gas-phase dissociative ionization e⁻ + NiCl2(NHMe2) → NiCl2 + HNMe2⁺ + 2 e⁻
functional: r²SCAN-D4//ωB97X-D3(BJ)
remark: not checked against measurements
thermochemical threshold energy at 0 K: 9.37 eV